DFT results

crystal & symmetry & method & result \\
\hline
TiSn$_2$S$_3$Se$_3$ & No. 156 & PBEsol+DMFT & max. long-lived d moment (PM state) 0.029 μB; largest instantaneous d-electron local moment 1.426 μB \\
palladium selenite & No. 11 & PBEsol+DMFT & max. long-lived d moment (PM state) 0.026 μB; largest instantaneous d-electron local moment 0.789 μB \\
PtPd$_4$ & No. 69 & PBEsol+DMFT & max. long-lived d moment (PM state) 0.106 μB; largest instantaneous d-electron local moment 0.750 μB; quasiparticle mass enhancement 1.139 \\
V3Co4Zn & R-3m & PBEsol+DMFT & max. long-lived d moment (PM state) 0.803 μB; largest instantaneous d-electron local moment 1.938 μB; quasiparticle mass enhancement 2.043 \\